decomposition of surface-bound cyclo[C(C(CH₂)₂)CHCHC(CH₃)CHCH] to adsorbed cyclo[C(C(CH₂)₂)CCHC(CH₃)CHCH] and adsorbed H over Ru(101̄5)
functional: RPBE//rev-vdW-DF2
activation energy (Ea) relative to the adsorbed reactant state: 1.02 eV

reaction MoO2(acac)* → MoO(acac)* + O* on Mo(111), acac: acetylacetonate
functional: optB88-vdW//rev-vdW-DF2
remark: the same calculation in rev-vdW-DF2 missed its lab check
activation energy (Ea) relative to the adsorbed reactant state: 0.78 eV

the reaction CH2CH* → CH2C* + H* on Si-terminated C49-TiSi2(021) (axes a < c < b)
functional: optB88-vdW//rev-vdW-DF2
remark: the same calculation in rev-vdW-DF2 missed its lab check
activation energy (Ea) relative to the adsorbed reactant state: 0.78 eV

reaction Zn(C2H5)(hfac)* → Zn(hfac)* + C2H5* on Rh(111), hfac: hexafluoroacetylacetonate
functional: rev-vdW-DF2
remark: this method missed its lab check
activation energy (Ea) relative to the adsorbed reactant state: 0.13 eV
transition-state energy referenced to the vapor-phase reactant: -2.44 eV

CH₃C(CH₃)NCCH₃_ads → CH₃C(CH₂)NCCH₃_ads + H_ads on aluminum-terminated theta-phase CuAl₂(001)
functional: rev-vdW-DF2
remark: this method missed its lab check
activation energy (Ea) relative to the adsorbed reactant state: 1.02 eV